Simulation summary

CsGeTlCl6 in P312 by DFT (PBEsol) → lowest optical phonon frequency at Γ (imaginary shown as negative) 12.58 cm^-1, mean clamped-ion dielectric constant 3.259, isotropically averaged refractive index n(λ → ∞) 1.805
beta′-MoO3, under biaxial strain of -1% in the (001) plane by DFT (r2SCAN) → strain energy 0.708 meV per atom, mean in-plane stress σ∥ (positive = tensile) -0.985 GPa